Within HSE, a complex of an O interstitial defect and an Al dopant on a Si site in beta-Si<sub>3</sub>N<sub>4</sub> in P6<sub>3</sub>/m (charge +1, spin 1, about C1 symmetry, nucleus: N with 2 Si at 1.73 to 1.75 Å and 1 Al at 1.83 Å, 3.0 Å from the atom with the most spin) (remark: the sign means little, as η is near 1) is found to have a quadrupole coupling eQVzz/h of ¹⁴N of 1.87 MHz and a field-gradient asymmetry η of 0.90.